When Sr7ZnIr16O48 (space group P31m) is calculated with r2SCAN, the bulk elastic modulus is 90 GPa.